Simulation summary

We ran r2SCAN on Zr2Ni on CdZnTe2(001) and found that its γ_int is -0.07 J/m².
When tetragonal MoO2 (100)/orthorhombic RuAs2 (010) is calculated with r2SCAN+rVV10 (remark: this method failed a lab check: work of separation), the separation work is 0.76 J/m².
When ML SnO on a W (110) electrode is calculated with r2SCAN+rVV10 with HSE06 band edges (remark: the sheet didn't stay whole; this method failed a lab check: a barrier's change between two contacts, against spectra), the Schottky barrier height for electrons is 1.793 eV and the Schottky barrier height for holes is 2.195 eV.
When ZrO2 (210) (polar orthorhombic hafnia type) covered by Ti (0001) is calculated with r2SCAN+rVV10 with HSE06 band edges, the Schottky barrier height for electrons is 1.21 eV.
We ran r2SCAN on S substituting for As or P at the In0.5Ga0.5As/InP(001) interface (impurity sheet density 1.43×10¹⁴ cm⁻²) and found that its relative energy (P site in bulk-like InP vs. main interface site) is 0.04 eV, its energy change on moving the dopant from the main interface site to the P site in the sixth atomic layer on the InP side is 0.04 eV, its site energy w.r.t. the main interface site (substituting for P, 4th InP atomic layer) is 0.02 eV, its relative energy (P site in the 2nd atomic layer of InP vs. main interface site) is 0.00 eV, its relative energy when substituting for As in the first In0.5Ga0.5As atomic layer (main interface site = 0) is 0.05 eV and its relative energy (As site in bulk-like In0.5Ga0.5As vs. main interface site) is 0.06 eV.
We ran r2SCAN with hybrid band edges on amorphous Sr0.8Ti0.2O1.2 on GaN (remark: a learned potential made the glass) and found that its hole injection barrier is 0.203 eV.
We ran r2SCAN+rVV10 on rhombohedral oxyfluoride-type YOF (0001) covered by Zn (0001) and found that its interface distance d_int is 2.74 angstrom.
When cubic Li2S (110) on top of tetragonal CsAgO (110) is calculated with r2SCAN+rVV10 with HSE06 band edges, the valence-band edge of Li2S above that of CsAgO is 0.90 eV and the conduction-band edge of Li2S above that of CsAgO is 2.49 eV.
We ran r2SCAN+rVV10 on MnP-type IrSi (011) covered by Ag (001) and found that its ideal work of separation (W_sep) is 2.31 J/m², its adhesion energy W_ad (capped at twice the metal's surface energy) is 2.31 J/m², its contact angle is 39 ° and its interface distance d_int is 1.80 angstrom.
When Pnma GdScO3(110) on P-3m1 HfSe2(0001) is calculated with r2SCAN+rVV10, the separation work is 0.34 J/m², the shortest interatomic distance across the interface is 2.91 angstrom and the interface dipole barrier is -0.17 eV.
When PtSb/AlGaAs2 (001) is calculated with r2SCAN, the γ_int is 0.56 J/m².
We ran r2SCAN+rVV10 with HSE06 band edges on the cubic Co2FeSi (111)/SiO2 (001) [I-42d] contact (remark: this method failed a lab check: a barrier's change between two metals on one substrate) and found that its Schottky barrier height for electrons is 3.33 eV and its Schottky barrier height for holes is 4.50 eV.